amorphous oxide of In and Zn in the atomic ratio 1:5, H atom (neighbours Zn at 1.84 Å (which has 4 O), In at 2.00 Å (4 O); nearest O at 2.60 and 2.72 Å) at an O vacancy holding one H (charge 0; as H on metal; the missing O was bonded to 2 In and 1 Zn; nearest metals In at 2.3 Å, Zn at 2.5 Å, Zn at 2.6 Å, In at 2.7 Å and In at 2.8 Å) by DFT (r2SCAN) (remark: a learned potential made the glass; the structure isn't a minimum in HSE06; this form is never the stable one in HSE06) -> N_s↑ − N_s↓ in the atom's PAW sphere 0.018 electrons
amorphous Ga-Zn oxide (Ga:Zn = 1:5), Zn atom (neighbours O at 1.89 and 1.97 Å; H at 1.58 Å; nearest metal Zn at 3.16 Å; 1.58 Å from the defect) at an O vacancy holding one H (charge 0; as H on metal; the missing O was bonded to 1 Ga and 3 Zn; nearest metals Ga at 1.7 Å, Zn at 2.1 Å, Zn at 2.1 Å, Zn at 2.5 Å and Ga at 3.2 Å) by DFT (r2SCAN) (remark: a learned potential made the glass; this form is never the stable one in HSE06) -> N_s↑ − N_s↓ in the atom's PAW sphere -0.002 electrons, p component of the local spin magnetization in the PAW sphere 0.011 electrons, d-orbital spin population in the atom's PAW sphere 0.010 electrons
amorphous In-Ga-Zn-O (In:Ga:Zn = 3:1:2), In atom (neighbours O at 2.11, 2.11 and 2.14 Å; nearest metal In at 3.16 Å; 1.76 Å from the defect) with the most spin in its sphere at an O vacancy (charge +1; the missing O was bonded to 1 In, 1 Ga and 2 Zn; nearest metals In at 1.8 Å, Zn at 2.2 Å, Zn at 2.6 Å, Ga at 3.0 Å and Ga at 3.6 Å) by LAK on r2SCAN geometries (remark: a learned potential made the glass; this form is never the stable one in HSE06) -> N_s↑ − N_s↓ in the atom's PAW sphere 0.160 electrons, p component of the local spin magnetization in the PAW sphere 0.093 electrons, d-orbital spin population in the atom's PAW sphere -0.004 electrons
amorphous In-Ga-Zn-O (In:Ga:Zn = 1:4:1), H atom (no metal; nearest O at 2.22 and 2.25 Å; H at 0.771 Å) at an O vacancy holding two H (charge +1; as H2; the missing O was bonded to 3 Ga; nearest metals Ga at 1.9 Å, Ga at 2.4 Å, Ga at 2.8 Å, Ga at 3.0 Å and Ga at 3.2 Å) by HSE06 on r2SCAN geometries (remark: a learned potential made the glass; this form is never the stable one in HSE06) -> N_s↑ − N_s↓ in the atom's PAW sphere 0.064 electrons
amorphous Ga2O3, Ga atom (neighbours O at 1.84, 1.89, 1.91, 1.91 and 2.30 Å; nearest metal Ga at 2.79 Å; 4.67 Å from the defect) at an O vacancy holding one H (charge 0; as H on metal; the missing O was bonded to 3 Ga; nearest metals Ga at 1.7 Å, Ga at 2.0 Å, Ga at 2.2 Å, Ga at 3.0 Å and Ga at 3.4 Å) by LAK on r2SCAN geometries (remark: a learned potential made the glass; this form is never the stable one in HSE06) -> N_s↑ − N_s↓ in the atom's PAW sphere 0.005 electrons, p component of the local spin magnetization in the PAW sphere 0.004 electrons, d-orbital spin population in the atom's PAW sphere 0.001 electrons
amorphous In-Ga-Zn-O (In:Ga:Zn = 1:3:6), O atom (neighbours Zn at 1.91 Å (which has 4 O), Zn at 1.95 Å (4 O), Zn at 2.08 Å (5 O), In at 2.15 Å (5 O); 4.81 Å from the defect) at interstitial H (charge 0; as H on metal; nearest metals Zn at 1.7 Å, Zn at 1.7 Å, Zn at 2.6 Å, Zn at 3.3 Å and Ga at 3.4 Å) by LAK on r2SCAN geometries (remark: a learned potential made the glass; the structure isn't a minimum in HSE06; this form is never the stable one in HSE06) -> N_s↑ − N_s↓ in the atom's PAW sphere 0.003 electrons, p component of the local spin magnetization in the PAW sphere 0.091 electrons
amorphous oxide of In and Zn in the atomic ratio 1:1, O atom (neighbours Zn at 1.97 Å (which has 3 O), Zn at 1.99 Å (4 O), Zn at 2.00 Å (4 O), In at 2.34 Å (5 O); 2.97 Å from the defect) at an O vacancy (charge +1; the missing O was bonded to 1 In and 2 Zn; nearest metals Zn at 1.7 Å, Zn at 1.9 Å, In at 2.1 Å, Zn at 3.4 Å and Zn at 3.5 Å) by LAK on r2SCAN geometries (remark: a learned potential made the glass; this form is never the stable one in HSE06) -> N_s↑ − N_s↓ in the atom's PAW sphere 0.002 electrons, p component of the local spin magnetization in the PAW sphere 0.046 electrons
amorphous oxide of Ga and Zn in the atomic ratio 1:1, O atom (neighbours Ga at 1.84 Å (which has 3 O), Zn at 1.92 Å (4 O), Zn at 1.95 Å (4 O); 3.33 Å from the defect) at an O vacancy holding one H (charge 0; as H on metal; the missing O was bonded to 2 Ga and 1 Zn; nearest metals Ga at 1.6 Å, Ga at 2.0 Å, Zn at 2.2 Å, Ga at 3.3 Å and Ga at 3.5 Å) by HSE06 on r2SCAN geometries (remark: a learned potential made the glass; it may ionize in a larger cell; this form is never the stable one in HSE06) -> N_s↑ − N_s↓ in the atom's PAW sphere 0.008 electrons, p component of the local spin magnetization in the PAW sphere 0.047 electrons
a-InGaZnO₄ model prepared by cooling at 270 K/ps, Zn atom (neighbours O at 1.83, 1.86 and 2.00 Å; nearest metal Ga at 3.02 Å; 4.0 Å from the defect) at an O vacancy (charge +1; the missing O was bonded to 1 Ga and 2 Zn; nearest metals Ga at 1.6 Å, Zn at 2.0 Å, Zn at 2.4 Å, Ga at 2.7 Å and Ga at 2.7 Å) by DFT (r2SCAN) (remark: a learned potential made the glass; this form is never the stable one in HSE06) -> N_s↑ − N_s↓ in the atom's PAW sphere 0.005 electrons, p component of the local spin magnetization in the PAW sphere 0.002 electrons, d-orbital spin population in the atom's PAW sphere 0.000 electrons
amorphous Ga-Zn oxide (Ga:Zn = 1:2), O atom (neighbours Zn at 1.88 Å (which has 4 O), Zn at 1.98 Å (4 O), Ga at 2.09 Å (4 O), Zn at 2.10 Å (4 O); 3.03 Å from the defect) at an O vacancy (charge +1; the missing O was bonded to 1 Ga and 3 Zn; nearest metals Ga at 1.9 Å, Zn at 2.2 Å, Zn at 2.3 Å, Zn at 2.5 Å and Zn at 3.5 Å) by LAK on r2SCAN geometries (remark: a learned potential made the glass; it may ionize in a larger cell; this form is never the stable one in HSE06) -> N_s↑ − N_s↓ in the atom's PAW sphere 0.010 electrons, p component of the local spin magnetization in the PAW sphere 0.045 electrons
amorphous In-Ga-Zn oxide (In:Ga:Zn = 5:1:6), O atom (neighbours Ga at 1.84 Å (which has 4 O), Zn at 1.93 Å (4 O), In at 2.10 Å (3 O); 3.16 Å from the defect) at an O vacancy holding two H (charge +1; as one H on metal and a hydroxyl; the missing O was bonded to 2 In and 1 Ga; nearest metals Ga at 1.9 Å, In at 2.4 Å, In at 2.5 Å, Zn at 3.2 Å and Zn at 3.7 Å) by HSE06 on r2SCAN geometries (remark: a learned potential made the glass; this form is never the stable one in HSE06) -> N_s↑ − N_s↓ in the atom's PAW sphere 0.009 electrons, p component of the local spin magnetization in the PAW sphere 0.048 electrons
amorphous In-Ga-Zn-O (In:Ga:Zn = 1:3:2), Ga atom (neighbours O at 1.82, 1.85 and 1.86 Å; nearest metal Zn at 2.97 Å; 2.07 Å from the defect) with the most spin in its sphere at an O vacancy holding two H (charge +1; as one H on metal and a hydroxyl; the missing O was bonded to 2 Ga and 2 Zn; nearest metals Zn at 1.7 Å, Ga at 1.9 Å, Ga at 2.3 Å, Zn at 2.5 Å and Ga at 3.4 Å) by HSE06 on r2SCAN geometries (remark: a learned potential made the glass; it may ionize in a larger cell; this form is never the stable one in HSE06) -> N_s↑ − N_s↓ in the atom's PAW sphere 0.068 electrons, p component of the local spin magnetization in the PAW sphere 0.083 electrons, d-orbital spin population in the atom's PAW sphere 0.018 electrons
amorphous In-Ga-Zn-O (In:Ga:Zn = 2:1:1), O atom (neighbours Zn at 2.07 Å (which has 4 O), In at 2.16 Å (4 O), In at 2.21 Å (6 O), In at 2.24 Å (6 O); 3.97 Å from the defect) at an O vacancy holding one H (charge 0; as H on metal; the missing O was bonded to 3 In and 1 Zn; nearest metals In at 1.8 Å, Zn at 2.1 Å, In at 2.2 Å, In at 2.4 Å and Ga at 3.3 Å) by LAK on r2SCAN geometries (remark: a learned potential made the glass; it may ionize in a larger cell; this form is never the stable one in HSE06) -> N_s↑ − N_s↓ in the atom's PAW sphere 0.003 electrons, p component of the local spin magnetization in the PAW sphere 0.035 electrons
amorphous In-Zn oxide (In:Zn = 5:1), In atom (neighbours O at 2.09, 2.13, 2.14, 2.20, 2.26 and 2.47 Å; nearest metal In at 3.01 Å; 3.71 Å from the defect) at interstitial H (charge 0; as H on metal; nearest metals In at 2.0 Å, In at 2.1 Å, Zn at 3.1 Å, In at 3.2 Å and In at 3.5 Å) by HSE06 on r2SCAN geometries (remark: a learned potential made the glass; the structure isn't a minimum in HSE06; this form is never the stable one in HSE06) -> N_s↑ − N_s↓ in the atom's PAW sphere -0.003 electrons, p component of the local spin magnetization in the PAW sphere -0.001 electrons, d-orbital spin population in the atom's PAW sphere 0.002 electrons
amorphous In-Ga-Zn-O (In:Ga:Zn = 1:2:1), Ga atom (neighbours O at 1.89, 1.90 and 1.93 Å; nearest metal Ga at 2.88 Å; 1.68 Å from the defect) with the most spin in its sphere at an O vacancy (charge +1; the missing O was bonded to 2 Ga and 1 Zn; nearest metals Ga at 1.7 Å, Zn at 2.0 Å, Ga at 2.6 Å, Zn at 3.4 Å and Ga at 3.5 Å) by LAK on r2SCAN geometries (remark: a learned potential made the glass; this form is never the stable one in HSE06) -> N_s↑ − N_s↓ in the atom's PAW sphere 0.176 electrons, p component of the local spin magnetization in the PAW sphere 0.130 electrons, d-orbital spin population in the atom's PAW sphere -0.002 electrons
amorphous In-Ga-Zn-O (In:Ga:Zn = 2:3:1), In atom (neighbours O at 2.07, 2.08, 2.18, 2.27 and 2.29 Å; nearest metal In at 3.12 Å; 4.51 Å from the defect) at an O vacancy (charge +1; the missing O was bonded to 3 In; nearest metals In at 2.0 Å, In at 2.1 Å, In at 2.5 Å, Zn at 3.4 Å and Ga at 3.5 Å) by LAK on r2SCAN geometries (remark: a learned potential made the glass; this form is never the stable one in HSE06) -> N_s↑ − N_s↓ in the atom's PAW sphere 0.005 electrons, p component of the local spin magnetization in the PAW sphere 0.000 electrons, d-orbital spin population in the atom's PAW sphere 0.001 electrons
amorphous In-Ga-Zn-O (In:Ga:Zn = 4:1:1), Ga atom (neighbours O at 1.80, 1.86 and 1.87 Å; nearest metal Zn at 3.00 Å; 2.33 Å from the defect) with the most spin in its sphere at an O vacancy holding one H (charge 0; as H on metal; the missing O was bonded to 2 In, 1 Ga and 1 Zn; nearest metals Zn at 2.0 Å, In at 2.3 Å, In at 2.3 Å, Ga at 2.3 Å and Ga at 3.3 Å) by DFT (r2SCAN) (remark: a learned potential made the glass; it may ionize in a larger cell; this form is never the stable one in HSE06) -> N_s↑ − N_s↓ in the atom's PAW sphere 0.050 electrons, p component of the local spin magnetization in the PAW sphere 0.062 electrons, d-orbital spin population in the atom's PAW sphere 0.011 electrons
amorphous In-Ga-Zn-O (In:Ga:Zn = 2:1:3), H atom (neighbours Zn at 1.71 Å (which has 3 O), Zn at 1.78 Å (4 O), Zn at 2.05 Å (4 O); nearest O at 2.52 and 2.60 Å) at interstitial H (charge 0; as H on metal; nearest metals Zn at 1.7 Å, Zn at 1.8 Å, Zn at 2.1 Å, Zn at 3.5 Å and Ga at 3.5 Å) by DFT (r2SCAN) (remark: a learned potential made the glass; the structure isn't a minimum in HSE06; this form is never the stable one in HSE06) -> N_s↑ − N_s↓ in the atom's PAW sphere 0.106 electrons
amorphous Ga-Zn oxide (Ga:Zn = 2:1), O atom (neighbours Ga at 1.82 Å (which has 4 O), Ga at 1.90 Å (3 O), Ga at 1.90 Å (4 O); 2.93 Å from the defect) at an O vacancy holding one H (charge 0; as H on metal; the missing O was bonded to 3 Ga; nearest metals Ga at 1.6 Å, Ga at 1.9 Å, Ga at 2.1 Å, Ga at 3.6 Å and Ga at 3.6 Å) by LAK on r2SCAN geometries (remark: a learned potential made the glass; this form is never the stable one in HSE06) -> N_s↑ − N_s↓ in the atom's PAW sphere 0.010 electrons, p component of the local spin magnetization in the PAW sphere 0.077 electrons
amorphous In-Ga-Zn oxide (In:Ga:Zn = 1:1:2), Zn atom (neighbours O at 1.84, 1.92 and 1.95 Å; nearest metal In at 2.89 Å; 2.16 Å from the defect) at an O vacancy (charge +1; the missing O was bonded to 1 In, 1 Ga and 2 Zn; nearest metals Ga at 1.7 Å, Zn at 2.2 Å, In at 2.4 Å, Zn at 2.9 Å and Ga at 3.2 Å) by LAK on r2SCAN geometries (remark: a learned potential made the glass; this form is never the stable one in HSE06) -> N_s↑ − N_s↓ in the atom's PAW sphere 0.004 electrons, p component of the local spin magnetization in the PAW sphere 0.017 electrons, d-orbital spin population in the atom's PAW sphere 0.015 electrons
amorphous oxide of In and Ga in the atomic ratio 1:1, O atom (neighbours Ga at 1.85 Å (which has 4 O), Ga at 1.86 Å (3 O), In at 2.19 Å (5 O); 2.88 Å from the defect) at an O vacancy (charge +1; the missing O was bonded to 3 Ga; nearest metals Ga at 1.8 Å, Ga at 2.0 Å, Ga at 2.5 Å, In at 3.4 Å and Ga at 3.9 Å) by HSE06 on r2SCAN geometries (remark: a learned potential made the glass; it may ionize in a larger cell; this form is never the stable one in HSE06) -> N_s↑ − N_s↓ in the atom's PAW sphere 0.011 electrons, p component of the local spin magnetization in the PAW sphere 0.037 electrons
amorphous oxide of In and Ga in the atomic ratio 3:1, In atom (neighbours O at 2.10, 2.15, 2.16, 2.19, 2.36 and 2.36 Å; nearest metal In at 3.12 Å; 4.72 Å from the defect) at an O vacancy holding one H (charge 0; as H on metal; the missing O was bonded to 4 In; nearest metals In at 1.9 Å, In at 2.0 Å, In at 2.4 Å, In at 3.8 Å and In at 3.8 Å) by HSE06 on r2SCAN geometries (remark: a learned potential made the glass; it may ionize in a larger cell; this form is never the stable one in HSE06) -> N_s↑ − N_s↓ in the atom's PAW sphere 0.005 electrons, p component of the local spin magnetization in the PAW sphere 0.002 electrons, d-orbital spin population in the atom's PAW sphere 0.001 electrons
amorphous In-Ga-Zn-O (In:Ga:Zn = 5:1:3), In atom (neighbours O at 2.06, 2.11, 2.13, 2.14 and 2.33 Å; nearest metal In at 3.16 Å; 5.13 Å from the defect) at an O vacancy (charge +1; the missing O was bonded to 1 Ga and 2 Zn; nearest metals Ga at 1.8 Å, Zn at 2.0 Å, Zn at 2.2 Å, In at 2.9 Å and Ga at 3.4 Å) by DFT (r2SCAN) (remark: a learned potential made the glass; this form is never the stable one in HSE06) -> N_s↑ − N_s↓ in the atom's PAW sphere 0.002 electrons, p component of the local spin magnetization in the PAW sphere 0.001 electrons, d-orbital spin population in the atom's PAW sphere 0.001 electrons
amorphous In-Zn oxide (In:Zn = 1:2), Zn atom (neighbours O at 1.88, 1.92 and 1.92 Å; nearest metal Zn at 3.05 Å; 2.42 Å from the defect) at an O vacancy (charge +1; the missing O was bonded to 1 In and 3 Zn; nearest metals In at 2.2 Å, Zn at 2.4 Å, Zn at 2.5 Å, Zn at 2.6 Å and Zn at 3.3 Å) by DFT (r2SCAN) (remark: a learned potential made the glass; the structure isn't a minimum in HSE06; it may ionize in a larger cell; this form is never the stable one in HSE06) -> N_s↑ − N_s↓ in the atom's PAW sphere 0.003 electrons, p component of the local spin magnetization in the PAW sphere 0.008 electrons, d-orbital spin population in the atom's PAW sphere 0.008 electrons
amorphous In-Ga-Zn oxide (In:Ga:Zn = 4:2:3), H atom (neighbours Ga at 1.59 Å (which has 3 O); nearest O at 2.50 and 2.60 Å) at an O vacancy holding one H (charge 0; as H on metal; the missing O was bonded to 1 In, 1 Ga and 2 Zn; nearest metals In at 1.7 Å, In at 2.2 Å, In at 2.3 Å, Zn at 2.9 Å and Ga at 3.4 Å) by LAK on r2SCAN geometries (remark: a learned potential made the glass; this form is never the stable one in HSE06) -> N_s↑ − N_s↓ in the atom's PAW sphere 0.001 electrons
amorphous oxide of Ga and Zn in the atomic ratio 5:1, O atom (neighbours Ga at 1.82 Å (which has 4 O), Ga at 1.87 Å (4 O), Ga at 2.00 Å (4 O); 2.22 Å from the defect) at an O vacancy (charge +1; the missing O was bonded to 2 Ga and 1 Zn; nearest metals Ga at 1.8 Å, Ga at 2.1 Å, Zn at 2.4 Å, Ga at 2.8 Å and Ga at 3.2 Å) by LAK on r2SCAN geometries (remark: a learned potential made the glass; this form is never the stable one in HSE06) -> N_s↑ − N_s↓ in the atom's PAW sphere 0.011 electrons, p component of the local spin magnetization in the PAW sphere 0.060 electrons
amorphous oxide of In and Ga in the atomic ratio 1:5, O atom (neighbours Ga at 1.86 Å (which has 5 O), In at 2.14 Å (5 O); H at 0.994 Å; 0.99 Å from the defect) at interstitial H (charge 0; as a hydroxyl; nearest metals Ga at 2.1 Å, Ga at 2.4 Å, In at 2.7 Å, Ga at 2.7 Å and Ga at 3.3 Å) by LAK on r2SCAN geometries (remark: a learned potential made the glass; this form is never the stable one in HSE06) -> N_s↑ − N_s↓ in the atom's PAW sphere 0.008 electrons, p component of the local spin magnetization in the PAW sphere 0.066 electrons
amorphous In-Ga-Zn-O (In:Ga:Zn = 1:1:4), Zn atom (neighbours O at 1.97, 2.02, 2.03, 2.22 and 2.35 Å; H at 1.88 Å; nearest metal Zn at 2.99 Å; 1.88 Å from the defect) at interstitial H (charge 0; as H on metal; nearest metals Zn at 1.8 Å, Zn at 1.9 Å, Zn at 2.9 Å, Zn at 2.9 Å and Ga at 3.2 Å) by HSE06 on r2SCAN geometries (remark: a learned potential made the glass; this form is never the stable one in HSE06) -> N_s↑ − N_s↓ in the atom's PAW sphere -0.009 electrons, p component of the local spin magnetization in the PAW sphere -0.003 electrons, d-orbital spin population in the atom's PAW sphere 0.038 electrons